First-principles data

According to LDA, monoclinic HfTeSe<sub>4</sub> (C2/m) has a directional harmonic mean hole mass ⟨1/m<sub>h</sub>*⟩⁻¹ of 0.161 mₑ.
At the r²SCAN+SOC level, monoclinic BaScAuTe<sub>3</sub> (P2<sub>1</sub>/m) (remark: doubtful: the gap is so narrow that the bands may be inverted) shows a directional harmonic mean hole mass ⟨1/m<sub>h</sub>*⟩⁻¹ of 0.296 mₑ.
According to PBEsol, trigonal Ca<sub>2</sub>PbBr<sub>6</sub> (P-31m) has a directional harmonic mean hole mass ⟨1/m<sub>h</sub>*⟩⁻¹ of 0.664 mₑ, an isotropic shear modulus μ (Hill approximation) of 9.56 GPa, a Young's modulus E in the Hill approximation of 25.63 GPa, a second-order elastic constant C<sub>11</sub> of 39.89 GPa and a second-order elastic constant C<sub>12</sub> of 22.38 GPa.
According to PBEsol, monoclinic NaLiScSbS<sub>4</sub> (P2/m) has a directional harmonic mean hole mass ⟨1/m<sub>h</sub>*⟩⁻¹ of 0.298 mₑ, an isotropic shear modulus μ (Hill approximation) of 32.81 GPa, a Young's modulus E in the Hill approximation of 81.29 GPa, a maximum zone-centre phonon frequency ω<sub>max</sub> of the modelled cell of 311.8 cm^-1, an excess enthalpy over a mechanical mixture of P2/m Na<sub>2</sub>ScSbS<sub>4</sub> and P2/m Li<sub>2</sub>ScSbS<sub>4</sub> of 0.228 meV/atom and a ν<sub>VRH</sub> of 0.239.
At the r2SCAN level, monoclinic Rb<sub>2</sub>TeBr<sub>3</sub>ClI<sub>2</sub> (Cm) shows a directional harmonic mean hole mass ⟨1/m<sub>h</sub>*⟩⁻¹ of 1.147 mₑ, an isotropic shear modulus μ (Hill approximation) of 4.76 GPa, a Young's modulus E in the Hill approximation of 12.40 GPa, an excess enthalpy over a mechanical mixture of I4/m Rb<sub>2</sub>TeBr<sub>4</sub>I<sub>2</sub> and I4/m Rb<sub>2</sub>TeCl<sub>4</sub>I<sub>2</sub> of 1.396 meV/atom, a ν<sub>VRH</sub> of 0.303 and a longitudinal acoustic velocity (polycrystalline average) of 2.056 km s⁻¹.
At the r2SCAN level, monoclinic ZrSnSSe<sub>3</sub> (Pm) (remark: doubtful) shows a directional harmonic mean hole mass ⟨1/m<sub>h</sub>*⟩⁻¹ of 0.421 mₑ.
At the r2SCAN level, monoclinic CsMgTlTe<sub>2</sub> (C2/m) shows a directional harmonic mean hole mass ⟨1/m<sub>h</sub>*⟩⁻¹ of 3.266 mₑ.
At the N12 level, monoclinic In<sub>3</sub>Al<sub>2</sub>Ga<sub>2</sub>P<sub>2</sub>As<sub>5</sub> (Cm) shows a directional harmonic mean hole mass ⟨1/m<sub>h</sub>*⟩⁻¹ of 0.152 mₑ, an isotropic shear modulus μ (Hill approximation) of 38.75 GPa, a Young's modulus E in the Hill approximation of 97.75 GPa, a maximum zone-centre phonon frequency ω<sub>max</sub> of the modelled cell of 426.1 cm^-1, a ν<sub>VRH</sub> of 0.261 and an empirically predicted hardness H<sub>V</sub> of 5.851 GPa.
According to PBEsol, monoclinic MgZn<sub>2</sub>HgSeTe<sub>3</sub> (Pm) (remark: doubtful) has a directional harmonic mean hole mass ⟨1/m<sub>h</sub>*⟩⁻¹ of 0.428 mₑ.
At the r2SCAN level, KMg2Cd2As3 (R-3m) shows a directional harmonic mean hole mass ⟨1/m<sub>h</sub>*⟩⁻¹ of 0.120 mₑ.
According to HSEsol, Rb2K2LiAgAs2 (P-1) (remark: doubtful) has a directional harmonic mean hole mass ⟨1/m<sub>h</sub>*⟩⁻¹ of 3.674 mₑ.
According to r²SCAN+D3(BJ)-ATM+SOC, monoclinic CsIBr (Cm) (remark: doubtful) has a directional harmonic mean hole mass ⟨1/m<sub>h</sub>*⟩⁻¹ of 0.898 mₑ.